{"compound": "amorphous HfO2 with 6.7 OH per nm²", "system": "reaction O-H* + Hf(OiPr)4 → O-Hf(OiPr)3* + iPrOH (Hf(OiPr)4 = tetraisopropoxohafnium) at a full inhibitor layer of aniline (bound by aniline + OH* → C6H6N* + H2O; 4.2 per nm²), 1.19 nm² cell", "method": "HSE06-D3(BJ)//r²SCAN+rVV10", "remark": "not checked against measurements; a surface atom is drawn up, over an unknown barrier; an unconfirmed saddle; crowded by its periodic images; one patch of a glass that a learned potential made", "energy barrier with respect to the adsorbed state [eV]": 1.90}
{"compound": "clean TiN (100) facet", "system": "reaction C4H7O* + H2O → butanal + OH* at a full inhibitor layer of butanal (bound by butanal → C4H7O* + ½ H2; 5.6 per nm²), in-plane cell area 1.78 nm², pressure of the gas 10 Pa", "method": "transition-state theory on rev-vdW-DF2//r²SCAN+rVV10", "remark": "r2SCAN+rVV10 missed its lab check on layers' densities and losses; includes a rearrangement of the surface; other bonds change too; the loss may only thin the layer", "log10(r_net / s⁻¹) per site at 150 °C, competing reactions neglected": 4.7, "log10(r_net / s⁻¹) per site at 250 °C, competing reactions neglected": 4.4, "log10(r_net / s⁻¹) per site at 350 °C, competing reactions neglected": 4.1, "log10(r_net / s⁻¹) per site at 450 °C, competing reactions neglected": 3.8}
{"compound": "dried a-SiO2 substrate with strained Si exposed at the surface and free OH at 1.4 groups/nm²", "system": "reaction O-H* + HfCl4 → O-HfCl3* + HCl at a full inhibitor layer of (dimethylamino)trimethylsilane (bound by SiMe3(NMe2) → SiC3H9* + C2H6N*; 0.7 per nm²), in-plane cell area 1.45 nm², pressure of the gas 10 Pa", "method": "transition-state theory on r²SCAN+rVV10", "remark": "not checked against measurements; one patch of a glass that a learned potential made; the slab has a lower form; with estimated vibrations", "Arrhenius activation energy for reaction from the adsorbed state (250 °C) [eV]": 0.58, "log10 of the frequency factor for reaction of the adsorbed molecule in s⁻¹ at 250 °C": 13.8, "log10(k/s⁻¹) from the adsorbed state at 250 °C": 8.2, "log10(k_rev/s⁻¹) at 250 °C": 10.0, "log10 of the reaction probability at 250 °C": -1.2}
{"compound": "bare W(110)", "system": "reaction AlCl3 → AlCl3* (between the inhibitors) at a full inhibitor layer of butanethiol (bound by BuSH → C4H9S* + ½ H2; 6.1 per nm²), less one molecule per cell,, 1.48 nm² cell, gas at 10 Pa", "method": "transition-state theory on rev-vdW-DF2//r²SCAN+rVV10", "remark": "not checked against measurements; from a constrained structure, not a true saddle; the inhibitors move aside, over an unknown barrier; the reference layer relaxed to a lower form; the top may be a constrained point on the way into the layer; with estimated vibrations", "log10(k/s⁻¹) from the adsorbed state at 250 °C": 3.0}